DFT results

Compound; Space group; Functional; Remark; Bulk/shear modulus ratio; Longitudinal sound velocity [km s⁻¹]; Transverse sound velocity [km s⁻¹]; Average speed of sound [km s⁻¹]; T_Debye [K]; Glass limit of κ_lat [W m-1 K-1]
Rh6WSc; P4/mmm; r2SCAN meta-GGA; metallic, and in good metals electrons carry most of the heat; 1.71; 6.05; 3.47; 3.85; 472; 1.2
Al4Ga2O9; P-3c1; r2SCAN meta-GGA; -; 1.78; 9.45; 5.36; 5.96; 857; 2.6
ZnSO4; Pnma; r2SCAN meta-GGA; -; 2.06; 5.82; 3.16; 3.52; 466; 1.3
Au5Ag2Mn; I4/mmm; r2SCAN meta-GGA; metallic, and in good metals electrons carry most of the heat; 4.54; 3.37; 1.39; 1.57; 181; 0.51